RPBE//r2SCAN+rVV10 gives the reaction O-Mn(iPr-amd)* + H2O → O-Mn(OH)* + HiPr-amd (co-reactant's ligand exchange; following O-H* + Mn(iPr-amd)2 → O-Mn(iPr-amd)* + HiPr-amd; the grafted Mn is bonded to one O and one OH of the surface; iPr-amd = N,N'-diisopropylacetamidinato) on α-cristobalite SiO2(101) with single silanols (one OH per surface Si) at 4.9 per nm² (1.63 nm² cell) (remark: r2SCAN+rVV10 missed its lab check on barriers; a higher saddle may lie on the way; a lower path may exist; the saddle may be that of another motion) a transition-state energy relative to the adsorbed state of 0.33 eV, a transition-state energy relative to the separated reactants of -0.01 eV, a reverse barrier from the adsorbed products of 0.70 eV and an overall activation energy, largest rise from any state to a later one, with desorption included of 0.52 eV.
ωB97M-V//r2SCAN+rVV10 with a CCSD(T) cluster correction predicts that the reaction Si3H8(g) + H* → SiH3* + Si2H6(g) (exchange with a surface group; the molecule's Si atom gives one of its own H atoms to the leaving group, and takes the surface's) at a surface Si atom on hydrogen-covered silicon (110) surface (1.25 nm² cell) (remark: not checked against measurements) has an activation barrier, largest rise from a minimum to a saddle of 1.94 eV and a ΔE‡_rev, largest rise from a minimum to a saddle of 1.96 eV.
HSE06-D3(BJ)//r2SCAN+rVV10 predicts that the reaction GeCl3* + H* → GeCl2* + HCl(g) (elimination from an adsorbed fragment; the group's Cl leaves with the other site's H) at neighbouring atoms of two dimers in one row (Ge-GeCl3 and Ge-H) on H/Ge(001)-(2×1), H-covered everywhere but the reaction site (2.56 nm² cell) (remark: not checked against measurements) has an activation energy barrier (Ea) of 2.20 eV.